Calculated properties

## BaSr2CaS4 in P2/m
HSE06 results
theoretical least direct gap: 3.26 eV
theoretical band gap with spin-orbit coupling: 3.22 eV